Calculated properties

r²SCAN on r²SCAN+rVV10 geometries gives a surface Ir atom (bonded to 9 Ir, and to N of the adsorbate; 0.2 Å above the adsorbate-free surface's top heavy atom) beside intact adsorbed SiMe3(NMe2) on bare Ir(111) slab (coverage 0.98 per nm²) a ground-state q<sub>Bader</sub>(Ir) of 0.08 e and a QTAIM charge of Ir in the presence of the core hole, including the hole's charge of -0.07 e.